Relaxed structures from a DFT study of Sn on Ge's site in Ge4SeS3 (P-1)

They can include metastable forms and reference structures, such as a clean host or a free molecule. Learned potentials proposed many of the starting structures, and made any amorphous part.

A periodic cell (Ge31S24Se8Sn), relaxed in DD-RSH-CAM:
64
Lattice="2.3529 -11.3034 -0.0003 -11.5463 -0.0593 -0.0006 -3.515 2.8268 -10.6645" pbc="T T T"
Ge -6.885 -7.425 -9.403
Ge -1.073 -7.391 -9.434
Ge -10.302 -4.631 -9.367
Ge -8.04 -1.774 -9.425
Ge -2.265 -1.732 -9.425
Ge -11.481 1.018 -9.367
Ge -5.698 1.025 -9.367
Ge -4.52 -4.577 -9.325
S -9.244 -7.866 -9.064
S -3.442 -7.854 -9.074
S -12.687 -5.034 -9.067
S -6.908 -5.005 -9.063
S -10.41 -2.214 -9.075
S -4.64 -2.169 -9.067
S -13.867 0.618 -9.066
S -8.088 0.639 -9.066
S -9.767 -5.035 -7.014
S -3.987 -5.006 -6.992
S -10.942 0.614 -7.016
S -5.173 0.647 -7.011
Se -6.354 -7.791 -6.928
Se -0.592 -7.755 -6.942
Se -7.54 -2.14 -6.934
Se -1.763 -2.105 -6.932
Ge -9.628 -7.432 -6.695
Ge -3.84 -7.406 -6.704
Ge -7.401 -4.665 -6.697
Ge -1.609 -4.632 -6.697
Ge -10.795 -1.782 -6.706
Ge -5.027 -1.747 -6.696
Ge -8.572 0.978 -6.699
Ge -2.804 1.02 -6.693
Ge -9.901 -9.536 -3.958
Ge -4.169 -9.52 -3.998
Ge -7.683 -6.781 -3.98
Ge -1.926 -6.734 -4.004
Ge -11.094 -3.897 -3.968
Ge -5.31 -3.875 -3.982
Ge -8.87 -1.124 -3.961
Ge -3.095 -1.114 -3.961
S -7.525 -9.182 -3.682
S -1.808 -9.13 -3.747
Se -10.952 -6.424 -3.747
Se -5.167 -6.404 -3.747
S -8.727 -3.521 -3.661
S -2.939 -3.514 -3.672
Se -12.127 -0.766 -3.733
Se -6.357 -0.746 -3.747
S -4.621 -9.18 -1.615
S 1.261 -9.123 -1.585
S -8.058 -6.335 -1.61
S -2.305 -6.322 -1.622
S -5.801 -3.554 -1.614
S -0.028 -3.493 -1.602
S -3.486 -0.773 -1.595
S -9.264 -0.687 -1.594
Ge -7.018 -9.571 -1.325
Ge -10.412 -6.787 -1.256
Ge -4.668 -6.769 -1.253
Ge -8.185 -3.928 -1.315
Ge -2.414 -3.901 -1.313
Ge -5.846 -1.152 -1.257
Sn -1.306 -9.494 -1.179
Ge -11.629 -1.139 -1.246

A periodic cell (Ge31S24Se8Sn, charge +2), relaxed in DD-RSH-CAM:
64
Lattice="2.3529 -11.3034 -0.0003 -11.5463 -0.0593 -0.0006 -3.515 2.8268 -10.6645" pbc="T T T"
Ge -2.339 -1.68 -9.588
Ge -8.089 -1.729 -9.464
Ge -12.562 -7.49 -9.358
Ge -6.956 -7.392 -9.365
Ge -11.47 1.045 -9.364
Ge -10.279 -4.639 -9.314
Ge -5.73 1.032 -9.338
Ge -4.573 -4.517 -9.225
S -3.43 -7.843 -9.059
S -10.438 -2.205 -9.074
S -4.69 -2.122 -9.139
S -13.891 0.632 -9.113
S -8.115 0.7 -9.09
S -9.3 -7.841 -9.022
S -12.673 -5.082 -9.01
S -6.942 -4.96 -9.015
S -9.788 -5.034 -6.956
Se -1.725 -2.188 -6.971
Se -7.585 -2.094 -6.967
S -10.963 0.622 -7.014
S -5.186 0.674 -7.013
Se -6.418 -7.745 -6.905
S -4.01 -4.967 -6.95
Se -0.613 -7.842 -6.839
Ge -5.096 -1.707 -6.756
Ge -2.803 0.951 -6.768
Ge -3.913 -7.377 -6.662
Ge -1.613 -4.709 -6.69
Ge -10.736 -1.767 -6.703
Ge -8.604 1.015 -6.711
Ge -9.64 -7.441 -6.633
Ge -7.433 -4.622 -6.642
Ge -2.781 -1.44 -4.621
Ge -7.721 -6.759 -3.977
Ge -5.219 -3.898 -3.989
Ge -9 -1.069 -4.03
Ge -3.873 -9.571 -3.88
Ge -9.927 -9.523 -3.884
Ge -2.057 -6.306 -3.938
Ge -11.052 -3.854 -3.941
Se -12.074 -0.769 -3.757
Se -6.516 -0.73 -3.829
S -7.528 -9.154 -3.67
Se -11.064 -6.372 -3.747
Se -5.217 -6.403 -3.726
S -2.751 -3.82 -3.703
S -8.704 -3.462 -3.694
S -1.55 -10.102 -3.353
S -3.688 -0.443 -2.069
S -4.566 -9.194 -1.597
S -8.085 -6.269 -1.619
S -5.743 -3.458 -1.649
S -9.304 -0.66 -1.631
S 1.377 -9.056 -1.485
S -2.314 -6.372 -1.531
S 0.063 -3.509 -1.525
Ge -8.149 -3.865 -1.36
Ge -6.007 -1.053 -1.371
Ge -7.004 -9.547 -1.326
Ge -10.412 -6.721 -1.264
Ge -4.702 -6.784 -1.222
Ge -2.318 -3.959 -1.22
Ge -11.638 -1.132 -1.223
Sn -1.095 -9.413 -0.708
